Calculated properties

At the r2SCAN-D4//PBE0-D3(BJ) level, the gas-phase reaction NiI2 → NiI + I (remark: not checked against measurements; spin-orbit coupling is treated only roughly) shows a reaction enthalpy at 298 K of 284.7 kJ/mol. According to r2SCAN+rVV10, initially bare amorphous InGaZnO4, after adsorbing 6.0 HF per nm² (1.16 nm² cell) (remark: a rebuilt layer, which a real surface needn't reach; from a provisional projection; one patch of a glass that a learned potential made) has a mean H-O ICOHP (added H bonded to 1 O) of -9.22 eV and a mean H-O bond order ICOBI (added H bonded to 1 O) of 0.77. According to transition-state theory with Eckart tunneling on PW6B95-D3(BJ)//ωB97X-D3(BJ), the gas-phase protolysis MoOCl4 + (CH3)3CNH2 → MoO((CH3)3CNH)Cl3 + HCl (remark: the same calculation in ωB97M-V missed its lab check on rates) has a log10 of the rate constant in cm³ molecule⁻¹ s⁻¹ (100 °C, high-pressure limit) of -19.2, a log10 of the rate constant in cm³ molecule⁻¹ s⁻¹ (200 °C, high-pressure limit) of -18.4, a log10 of the rate constant in cm³ molecule⁻¹ s⁻¹ (300 °C, high-pressure limit) of -17.9 and a log10 of the rate constant in cm³ molecule⁻¹ s⁻¹ (400 °C, high-pressure limit) of -17.4. At the DFT (PBEsol) level, Y-doped layered hexagonal Al0.75Sc0.25N (16.7% of cation sites, layers held flat) (εxx = εyy = +1% referred to the wurtzite phase's (0001) plane, one SQS realization, Al28Sc12Y8N48) (remark: the same calculation in HSE06 missed its lab check) shows a computed band gap (counting any defect levels) of 1.23 eV. At the LAK on r2SCAN geometries level, an O atom (bonded to 2 In and 1 Ga; 3.18 Å from the defect) at an O vacancy (charge +2; the missing O was bonded to 3 In and 1 Ga; nearest metals In at 2.2 Å, In at 2.3 Å, In at 2.4 Å, Ga at 2.4 Å and In at 3.1 Å) in amorphous InGaZnO_x (In/Ga/Zn molar ratio 4/1/1) (remark: such values missed their lab check; a learned potential made the glass) shows a quadrupole coupling C_Q of ¹⁷O of 4.79 MHz. According to HISS, an oxygen vacancy (V_O) in the vicinity of the β-Ga2O3(-201)/amorphous Al2O3 interface (1.4 Å into the amorphous Al2O3 from interface 1, total charge 0, reaction: the O vacancy + H2 → 2 H on its cations) (remark: one path at one site in one model; not checked against measurements) has an energy of the final state relative to the neutral site alone and H2 in the gas of -1.00 eV. At the harmonic transition-state theory on RPBE//rev-vdW-DF2 level, the step in which adsorbed WO2Cl2 and adsorbed H react to give adsorbed WO2Cl and adsorbed HCl on W(110) (remark: a pose with a barely broken bond is lower; probably too high; no saddle, and the path may rise further) shows a log10 of the forward rate constant in s⁻¹ (200 °C, per site at unit coverages) of -5.0, a log10 of the forward rate constant in s⁻¹ (300 °C, per site at unit coverages) of -1.4 and a log10 of the forward rate constant in s⁻¹ (400 °C, per site at unit coverages) of 1.0. At the DD-r2SCAN level, C on Si's site next to a vacancy of Si in zinc-blende SiGe (space group F-43m) (an ordered alloy, net spin 0 μB at charge 0 and 1 μB at charge -1) (remark: the same atoms are lower as another defect; the spin is unsure) shows a mass-weighted displacement ΔQ between the charge states (0/-1) of 4.37 amu^½ Å and a largest displacement of an atom between the charge states (0/-1) of 0.20 Å. According to PBEsol + defect scattering theory, Cl on Al's site in Ni2Al3 (space group P-3m1) (the 1a Al site) (remark: not checked against measurements) has a residual resistivity in the dilute limit (averaged over directions) of 20.5 μΩ cm per at.%. According to DFT (PBEsol), polar orthorhombic (Pca21) ZrO2 with Mg on 3.12% of the cation sites and Mo on 3.12% of the cation sites (fully relaxed Zr30MgMoO64 supercell, one special quasi-random structure) has a mean static permittivity (at fixed strain) of 27.9, a static permittivity along the long axis a (at fixed strain) of 23.6, a static permittivity along b (at fixed strain) of 30.0 and a static permittivity along the polar axis c (at fixed strain) of 30.1. At the HSE06 on r2SCAN geometries level, an O atom (bonded to 2 In and 2 Zn at 1.97 to 2.23 Å) in indium zinc oxide (amorphous, 1 In per 5 Zn) (undefected host, quenched structure no. 1) (remark: such values missed their lab check; a learned potential made the glass) shows a quadrupole coupling C_Q of ¹⁷O of -1.81 MHz. According to HSE06+D3(BJ)//r2SCAN+rVV10, a cluster of 4 Cu atoms on a MoS2 monolayer (without surface reaction) (remark: the same calculation in r2SCAN+rVV10 missed its lab check) has an energy of the heaped or upright form less the flat-lying form of 0.09 eV. According to r2SCAN+rVV10//rev-vdW-DF2, the reaction Al(iPr-amd)(CH3)2* → Al(CH3)2* + iPr-amd* on Al/Co-terminated CoAl(110) (iPr-amd: N,N'-diisopropylacetamidinate) (remark: this method puts whole depositions too far uphill; the slab's lower magnetic state isn't used) has a reaction energy (each species adsorbed separately) of -0.28 eV. At the RPBE//r2SCAN+rVV10 level, the etch step (*O)3Hf(OH) + HF(g) → (*O)3HfF + H2O(g) (HF replacing OH; Hf in place of the reacting Si atom) on SiO2(101) surface in the α-cristobalite phase with a silanol number of 4.9 OH/nm² (single silanols) (lateral cell size: 1.63 nm²) (remark: not checked against measurements; a lower adsorbed state, with the proton already passed, may exist) shows an adsorption energy before reaction (negative if bound) of -0.31 eV. According to hybrid DFT (HSE06), Hf-site vanadium in ferroelectric orthorhombic HfO2 has a distance from the V atom to its nearest neighbour, O (charge -2) of 2.09 Å and a displacement of the V atom from the lattice site (charge -2) of 0.25 Å. At the RPBE level, three-coordinated Si defect (2 × N, 1 × O neighbors) near the interface of Si(001) with Si2N2O (3.5 Å into the amorphous Si2N2O from interface 1, total charge 0, reaction: Si-H + H2O → Si-OH + H2) (remark: one path at one site in one model; not checked against measurements) shows an energy of the initial state relative to the neutral passivated site alone and H2O in the gas of 0.84 eV, an energy of the transition state relative to the neutral passivated site alone and H2O in the gas of 2.40 eV and an energy of the final state relative to the neutral passivated site alone and H2O in the gas of 0.82 eV. According to r2SCAN+rVV10, substitutional defect Sb_In in an unsupported InSe sheet one monolayer thick (remark: a lower bound, as the guest's own compounds aren't counted; not checked against measurements) has a formation energy when neutral (In-rich, with Sb from solid Sb) of 2.22 eV and a formation energy when neutral (Se-rich, with Sb from solid Sb) of 1.02 eV. According to harmonic transition-state theory on RPBE//rev-vdW-DF2, the reaction Mo((CH3)3CN)2(N(CH3)2)2* → Mo((CH3)3CN)2(N(CH3)2)* + N(CH3)2* on Mo(110) has a log10 of the forward rate constant in s⁻¹ (200 °C) of 6.5, a log10 of the forward rate constant in s⁻¹ (300 °C) of 7.7, a log10 of the forward rate constant in s⁻¹ (400 °C) of 8.5, a log10 of the backward rate constant in s⁻¹ (300 °C, per site at unit coverages) of -3.6 and a log10 of the reaction probability per collision from the gas (300 °C) of -11.9. At the PBEsol ΔSCF on r2SCAN+rVV10 geometries level, an Al atom (bonded to 3 H and N, and to 2 Ni and Si of the surface) of intact adsorbed AlH3(NMe3) on bare, unpassivated NiSi(010) (space group No. 62, Pnma setting, b shortest) (surface coverage 0.89 nm⁻²) (remark: its lab check passed, but had no case like this; the thin slab distorts; the surface is metastable, as it has a lower form; its calibration, in a metal, may not carry over; at best metastable, as a reacted form is lower) shows a core-level Al 2p3/2 binding energy (from the Fermi level, calibrated to one measured line) of 73.74 eV. According to HSE06 on r2SCAN geometries, SiGe (F-43m) with P on 3.7% of the Si sites (8.7×10²⁰ cm⁻³) (ordered alloy, periodic array of neutral dopants, at the undoped r2SCAN lattice, no spin-orbit coupling) (remark: not checked against measurements) has an energy of the conduction valley at L relative to the band edge (undoped host) of 0.430 eV and a change on doping in the energy of the conduction valley at L relative to the band edge of -0.055 eV. According to RPBE//rev-vdW-DF2, the reaction Ru(cyclo[C(CH2CH2)CHCHCHCHCH])(chd)* → Ru(chd)* + cyclo[C(CH2CH2)CHCHCHCHCH]* on Ru(10-15) (chd: 1,3-cyclohexadiene) (remark: this method puts whole depositions too far uphill; a bond is so stretched that an adsorbate may be little more than its pieces) has a reaction energy (each species adsorbed separately) of -1.38 eV. At the r2SCAN+rVV10 level, single Ni atom on freestanding h-BN monolayer with a 21.8° tilt grain boundary of pentagon-heptagon (5-7) pairs containing B-B bonds (relaxed adsorption geometry, approach from above) (remark: this method missed its lab check) shows a height above the sheet's mid-plane of 1.94 Å. At the transition-state theory on HSE06-D3(BJ)//r2SCAN+rVV10 level, the reaction NH2* + CF3C2H4SH → C3H4F3S* + NH3 on a-Si3N4 with 4.3 NH2/nm² and 4.3 NH/nm² (10 Pa gas pressure, 1.16 nm² cell) (remark: r2SCAN+rVV10 missed its lab check on sticking probabilities; its edge-sharing tetrahedra may be unusually reactive; one patch of a glass that a learned potential made; the slab has a lower form) shows a log10 of the net rate per site in s⁻¹, ignoring competing reactions (150 °C) of -4.2, a log10 of the net rate per site in s⁻¹, ignoring competing reactions (250 °C) of -3.7, a log10 of the net rate per site in s⁻¹, ignoring competing reactions (350 °C) of -3.4 and a log10 of the net rate per site in s⁻¹, ignoring competing reactions (450 °C) of -3.2. According to PBEsol + defect scattering theory, Al on Si's site in RhSi (space group Pnma) (remark: not checked against measurements; only the initial slope, as a whole at.% may add far less) has a residual resistivity in the dilute limit (averaged over directions) of 24.1 μΩ cm per at.%. According to DFT (r2SCAN), an O vacancy near the interface of amorphous HfO2 on amorphous In3GaZn2O8 (5.0 Å into the amorphous In3GaZn2O8 from interface 1, at a site bonded to 3 Ga + 1 Zn, Fermi level at the VBM of amorphous In3GaZn2O8, against O2 molecules) (remark: one site in one model; not checked against measurements) has a formation energy (charge 0) of 3.96 eV. At the transition-state theory on RPBE//r2SCAN+rVV10 level, the reaction PH3(g) → PH2* + H* (dissociative adsorption; PH2 goes to the Si atom and H to the C atom) at an atom of a step's edge and a top atom bonded to it (bare C and bare Si) on otherwise hydrogen-terminated 4H-SiC(0001) surface with steps one bilayer high (2.62 nm² simulation cell) (remark: r2SCAN+rVV10 missed its lab check on barriers) shows a log10 of the rate of crossing the barrier in s⁻¹ (from the gas at 1 Torr, per free site, 1100 °C) of 1.9, a log10 of the rate of crossing the barrier in s⁻¹ (from the gas at 1 Torr, per free site, 1350 °C) of 2.1, a log10 of the rate of crossing the barrier in s⁻¹ (from the gas at 1 Torr, per free site, 1600 °C) of 2.3 and a log10 of the rate constant of crossing the barrier in s⁻¹ (from the adsorbed state, 1100 °C) of 10.4. At the RPBE//rev-vdW-DF2 level, oxygen atom transfer from the adsorbed CH(O)CHCHCHCH ring to the Rh(211) surface to leave adsorbed Cp (remark: not checked against measurements) shows a reaction energy (each species adsorbed separately) of -0.92 eV. According to PBEsol on r2SCAN geometries, Co diffusion by exchange with a vacancy in NTi (space group Fm-3m) (replacing nitrogen, with a nitrogen-site vacancy as its partner) (remark: not checked against measurements) has a solute-vacancy binding energy (positive if they attract) of 0.04 eV. At the rev-vdW-DF2//r2SCAN+rVV10 level, the reaction MeSH → CH3S* + H* (by C-H scission; MeSH = methanethiol) on bare Cu(111) (0.88 nm² cell) (remark: not checked against measurements) shows a reaction energy (from the separated reactants to the adsorbed products) of 0.12 eV. According to PBEsol (partly with r2SCAN force constants) + T-matrix and Boltzmann transport, Ga-site Si (Si_Ga) in cubic GaP (defects of charge +1 at 1×10²⁰ cm⁻³, 300 K, single-mode relaxation time approximation, no scattering by free electrons or holes) (remark: the same calculation in r2SCAN missed its lab check on dopants that give free carriers; the defect's scattering is probably a little low) has a phonon frequency (below which 50% of the heat is carried) of 1.8 THz and a phonon mean free path (below which 50% of the heat is carried) of 670 nm. According to HSE06 on r2SCAN geometries, an O atom (bonded to 1 In and 3 Zn; 3.52 Å from the defect) at interstitial H (charge +1; as a hydroxyl; nearest metals Ga at 2.3 Å, Zn at 2.4 Å, Zn at 2.5 Å, Zn at 2.6 Å and In at 3.1 Å) in amorphous InGaZnO_x (In/Ga/Zn molar ratio 1/1/2) (remark: such values missed their lab check; a learned potential made the glass) has a quadrupole coupling C_Q of ¹⁷O of 2.41 MHz. According to ωB97M-V/SMD//B3LYP-D4, NH2O⁻-mediated Si–Ge bond scission in the SiGe model cluster Si(GeH3)(OH)2-GeH3 in water (1 M etchant, 3 more waters treated explicitly, associative channel) (remark: this method missed its lab check; ωB97M-V's barriers for Ge and SiGe are far above those from measured etch rates) has a gas-phase electronic part of the Gibbs energy barrier at 25 °C of 46.9 kJ/mol, a continuum solvation part of the Gibbs energy barrier at 25 °C of -12.2 kJ/mol, a zero-point part of the Gibbs energy barrier at 25 °C of -2.4 kJ/mol, a thermal enthalpy part of the Gibbs energy barrier at 25 °C of -3.2 kJ/mol and an entropic (-TΔS) part of the Gibbs energy barrier at 25 °C of 8.9 kJ/mol.